Computed values

Task: estimate the r2SCAN+rVV10 result for a free-standing (101) slab of polar orthorhombic (Pca21) Hf0.5Zr0.5O2 with 8 cation layers (polar axis along c, alternating Hf and Zr planes, clean surfaces) (remark: not checked against measurements; the k-mesh can miss a band edge).
Answer: ionization energy at the positive polar face 4.57 eV, ionization energy of the negative polar surface 6.70 eV, electron affinity χ of the positively poled surface 1.83 eV, electron affinity of the negative polar surface 3.96 eV and computed band gap (counting any surface states) 2.74 eV

Q: What does one-shot HSE06 on r2SCAN+rVV10 orbitals and geometries give for a free-standing (100) slab of tetragonal (P42/nmc) ZrO2 with 8 cation layers (indices for (a, b, c) = (3.6, 3.6, 5.2) Å, 2 H2O(ads) per 37 Å² on each side) (remark: this method missed its lab check; sensitive to the arrangement of H; the k-mesh can miss a band edge)?
A: The IP (bulk VBM, average of both sides) is 6.34 eV.

Q: What does HSE06 on r2SCAN+rVV10 geometries give for a free-standing HfO2 slab (parent phase: monoclinic P21/c, orientation: (-111), cation layers: 2) (clean slab with optimized in-plane lattice vectors, areas as cleaved) (remark: this method missed its lab check; the k-mesh can miss a band edge)?
A: The IP (bulk VBM, average of both sides) is 7.94 eV.